According to DD-r2SCAN, C on O's site in monoclinic HfO2 (P21/c) (on the O site with 3 Hf neighbours at a mean 2.08 Å, net spin 1 μB at charge +3 and 0 μB at charge +2) (remark: it has rearranged away from the named sites; one charge is never the lowest (negative U); the spin is unsure; the host also self-traps holes; such values missed their lab check) has a photon energy of vertical emission on hole capture at charge +2, if radiative of 2.26 eV and a vertical hole photoionization energy of the defect in charge state +3 of 4.65 eV.

At the HISS level, a Sc–vacancy defect pair (Sc_Ga–V_Ga) in wurtzite GaN (P6₃mc, hexagonal) (net spin 1 μB at charge -2 and 0 μB at charge -3) (remark: such values missed their lab check) shows a vertical emission energy for radiative electron capture at charge state -2 of 0.71 eV, a vertical photoionization energy for electron emission from charge state -3 of 2.16 eV, a photon energy of vertical emission on hole capture at charge -3, if radiative of 1.90 eV and a vertical hole photoionization energy of the defect in charge state -2 of 3.34 eV.